1. BaMg2Si2O7 in C2/c: r²SCAN min. Mg–1NN distance 1.952 angstrom, longest center-to-vertex distance in the Mg coordination polyhedron 2.202 angstrom
2. Mg₃Nb₂O₈ in C2/m: r²SCAN min. Mg–1NN distance 2.069 angstrom, longest center-to-vertex distance in the Mg coordination polyhedron 2.095 angstrom